hexagonal Pt5Mo [P-62m, hexagonal]; MACE-MPA-0 (machine-learned potential); shear modulus (Hill average) 78.81 GPa; Young's modulus (Hill average) 214.5 GPa; elastic constant C11 381.5 GPa; elastic constant C12 210.0 GPa; elastic constant C13 186.5 GPa; elastic constant C33 388.3 GPa
tetragonal YSrF5 [P4/mmm, tetragonal], cell parameters taken from SrLaF5; GGA-PBEsol; mean distance to the nearest neighbour 2.456 Å; mean distance from the Y site to its 8 nearest neighbours 2.348 Å
rhombohedral Mo4Nb2Ta [R3m, rhombohedral]; r²SCAN; formation energy 0.30 eV/atom
Ag3VSe4 [P-43m]; HLE16; calculated band gap 0.60 eV